First-principles data

[rVV10] trigonal WVS3Se (P3m1, no. 156) (remark: without LO-TO splitting): ω_max(Γ) = 398 cm^-1